First-principles data

formula & system & functional & remark & kinematic minimum of the He ion energy for producing the threshold recoil [eV] & kinematic minimum of the Ne ion energy for producing the threshold recoil [eV] & kinematic minimum of the Ar ion energy for producing the threshold recoil [eV] & kinematic minimum of the Kr ion energy for producing the threshold recoil [eV] & kinematic minimum of the Xe ion energy for producing the threshold recoil [eV] & threshold electron energy for knock-on ejection [keV] \\
\hline
initially clean Cu(110) surface with S at a coverage of 16.7 × 10¹⁴ cm⁻² & recoil ejection of S from the surface, PKA: outermost S with 4 S–Cu bonds to the surface, direction: outward normal, cell: 0.72 nm², temperature: 0 K & r²SCAN molecular dynamics & this method missed its lab check on differences between elements' cohesive energies; from the kinematics of one elastic head-on hit from behind, so not a sputtering threshold & 14.1 & 5.89 & 5.65 & 6.98 & 8.85 & 76.0 \\
initially clean Al(111) surface with Br at a coverage of 3.6 × 10¹⁴ cm⁻² & recoil ejection of Br from the surface, outermost Br atom with 1 Br-Al bond to the surface, recoil along the outward surface normal, 0.83 nm² cell, 0 K & r²SCAN molecular dynamics & this method missed its lab check on differences between elements' cohesive energies; from the kinematics of one elastic head-on hit from behind, so not a sputtering threshold & 19.1 & 5.40 & 3.91 & 3.48 & 3.70 & 114 \\